Calculated properties

| Compound | Space group | Method | Remark | Result |
|---|---|---|---|---|
| Ca2CrNbO6 | P21/c, No. 14 | PBE | - | maximum on-site magnetic moment 2.26 μ_B; volume magnetization μ0M 0.00 T; min(E_non-FM) − EFM -33 meV per magnetic atom |
| AgTiF6 | C2, No. 5 | r2SCAN+U | the magnetic order is undecided | maximum on-site magnetic moment 0.52 μ_B; volume magnetization μ0M 0.10 T; magnitude of the spin polarization at the Fermi level 100 %; min(E_non-FM) − EFM 0.0 meV per magnetic atom |
| LuFe2Si2 | I4/mmm, No. 139 | r2SCAN | - | maximum on-site magnetic moment 2.55 μ_B; volume magnetization μ0M 0.77 T; magnitude of the spin polarization at the Fermi level 4 %; min(E_non-FM) − EFM 44 meV per magnetic atom |
| NaFeCrO5 | C2/c | r2SCAN+U | - | maximum on-site magnetic moment 3.71 μ_B; volume magnetization μ0M 0.00 T; min(E_non-FM) − EFM -201 meV per magnetic atom |
| CuFe2Sn2O6(OH)4 | P21/c, No. 14 | PBE0 | - | maximum on-site magnetic moment 3.97 μ_B; volume magnetization μ0M 0.00 T |
| Li2MnAlTe4 | I-4, No. 82 | PBE | - | maximum on-site magnetic moment 3.80 μ_B; volume magnetization μ0M 0.19 T; magnitude of the spin polarization at the Fermi level 100 %; min(E_non-FM) − EFM 52 meV per magnetic atom |
| HfFeSb | Pnma, No. 62 | PBE | - | maximum on-site magnetic moment 1.32 μ_B; volume magnetization μ0M 0.00 T; magnitude of the spin polarization at the Fermi level 0.0 %; min(E_non-FM) − EFM -26 meV per magnetic atom |
| RbMnFeF6 | Imma | PBE | - | maximum on-site magnetic moment 3.82 μ_B; volume magnetization μ0M 0.00 T; magnitude of the spin polarization at the Fermi level 100 %; min(E_non-FM) − EFM -114 meV per magnetic atom |
| Ba2RuO3(BO3) | R-3m, No. 166 | r2SCAN | the magnetic order is undecided | maximum on-site magnetic moment 1.31 μ_B; volume magnetization μ0M 0.00 T |
| Li2US2 | I4/mmm, No. 139 | PBE | - | maximum on-site magnetic moment 2.72 μ_B; volume magnetization μ0M 0.51 T; magnitude of the spin polarization at the Fermi level 77 %; min(E_non-FM) − EFM 3 meV per magnetic atom |
| Cr3Ni2Si | I41/a, No. 88 | r2SCAN+rVV10 | - | maximum on-site magnetic moment 3.01 μ_B; volume magnetization μ0M 0.00 T; magnitude of the spin polarization at the Fermi level 0.0 %; min(E_non-FM) − EFM -384 meV per magnetic atom |
| ZnFeTiO4 | Imma, No. 74 | r2SCAN+U | - | maximum on-site magnetic moment 3.44 μ_B; volume magnetization μ0M 0.00 T; min(E_non-FM) − EFM -17 meV per magnetic atom |
| AlB2-type GdB2 | - | PBE | - | maximum on-site magnetic moment 6.93 μ_B; volume magnetization μ0M 0.00 T; magnitude of the spin polarization at the Fermi level 0.0 %; min(E_non-FM) − EFM -2 meV per magnetic atom |
| β-NiO(OH) | C2/m, No. 12 | r2SCAN+U | - | maximum on-site magnetic moment 1.68 μ_B; volume magnetization μ0M 0.00 T; min(E_non-FM) − EFM -3 meV per magnetic atom |
| KMn2O4 | P21/m, No. 11 | r2SCAN | - | maximum on-site magnetic moment 3.20 μ_B; volume magnetization μ0M 0.00 T; min(E_non-FM) − EFM -31 meV per magnetic atom |
| Sr5Fe6O18 | P-6m2 | r2SCAN | - | maximum on-site magnetic moment 3.54 μ_B; volume magnetization μ0M 0.00 T; min(E_non-FM) − EFM -13 meV per magnetic atom |
| W4Fe3Co2Si3 | Amm2 | r2SCAN | - | maximum on-site magnetic moment 2.33 μ_B; volume magnetization μ0M 0.59 T; magnitude of the spin polarization at the Fermi level 33 %; min(E_non-FM) − EFM 8 meV per magnetic atom |
| La2AgRuO6 | Pnnm | r2SCAN | - | maximum on-site magnetic moment 1.57 μ_B; volume magnetization μ0M 0.00 T; min(E_non-FM) − EFM -3.3 meV per magnetic atom |
| Ag3F8 | P-1 | r2SCAN | the magnetic order is undecided | maximum on-site magnetic moment 0.54 μ_B; volume magnetization μ0M 0.07 T; min(E_non-FM) − EFM 0.0 meV per magnetic atom |
| CaCoNi3B | P6/mmm | r2SCAN | - | maximum on-site magnetic moment 1.95 μ_B; volume magnetization μ0M 0.01 T; magnitude of the spin polarization at the Fermi level 14 %; min(E_non-FM) − EFM -115 meV per magnetic atom |
| GdIr5B3 | Pm, No. 6 | r2SCAN | - | maximum on-site magnetic moment 7.09 μ_B; volume magnetization μ0M 0.00 T; magnitude of the spin polarization at the Fermi level 0.0 %; min(E_non-FM) − EFM 0.0 meV per magnetic atom |
| UOs3B2 | P6/mmm | PBE | - | maximum on-site magnetic moment 1.24 μ_B; volume magnetization μ0M 0.00 T; magnitude of the spin polarization at the Fermi level 0.0 %; min(E_non-FM) − EFM -4 meV per magnetic atom |
| Cs3EuAlTe4 | C2, No. 5 | PBE | - | maximum on-site magnetic moment 6.86 μ_B; volume magnetization μ0M 0.17 T; min(E_non-FM) − EFM 0.0 meV per magnetic atom |
| Fe2WO6 | Fdd2, No. 43 | r2SCAN+U | - | maximum on-site magnetic moment 3.88 μ_B; volume magnetization μ0M 0.00 T; min(E_non-FM) − EFM -25 meV per magnetic atom |
| Gd6C2O5 | C2/m, No. 12 | PBE | - | maximum on-site magnetic moment 6.84 μ_B; volume magnetization μ0M 0.75 T; magnitude of the spin polarization at the Fermi level 100 %; min(E_non-FM) − EFM -4 meV per magnetic atom |
| CrThN2H | P42/mnm, No. 136 | r2SCAN+rVV10 | - | maximum on-site magnetic moment 2.11 μ_B; volume magnetization μ0M 0.00 T; magnitude of the spin polarization at the Fermi level 0.0 %; min(E_non-FM) − EFM -108 meV per magnetic atom |
| FeMo2O7 | P-1, No. 2 | r2SCAN+U | - | maximum on-site magnetic moment 3.48 μ_B; volume magnetization μ0M 0.24 T; min(E_non-FM) − EFM 2 meV per magnetic atom |
| CoMnMoO6 | P-421m, No. 113 | PBE+U | - | maximum on-site magnetic moment 2.83 μ_B; volume magnetization μ0M 0.73 T; magnitude of the spin polarization at the Fermi level 100 %; min(E_non-FM) − EFM 10 meV per magnetic atom |
| NbNi5I2 | I4/mmm | r2SCAN+rVV10 | - | maximum on-site magnetic moment 0.48 μ_B; volume magnetization μ0M 0.00 T; magnitude of the spin polarization at the Fermi level 0.0 %; min(E_non-FM) − EFM -16.6 meV per magnetic atom |
| Mn2VTe3 | R3m, No. 160 | PBE | - | maximum on-site magnetic moment 4.18 μ_B; volume magnetization μ0M 0.25 T; magnitude of the spin polarization at the Fermi level 1 %; min(E_non-FM) − EFM -137 meV per magnetic atom |
| CaAcV2O6 | Imm2, No. 44 | r2SCAN | - | maximum on-site magnetic moment 1.10 μ_B; volume magnetization μ0M 0.00 T; magnitude of the spin polarization at the Fermi level 0.0 %; min(E_non-FM) − EFM -34 meV per magnetic atom |
| Ca2EuNbO6 | R3, No. 146 | r2SCAN | - | maximum on-site magnetic moment 5.93 μ_B; volume magnetization μ0M 0.51 T; min(E_non-FM) − EFM 1 meV per magnetic atom |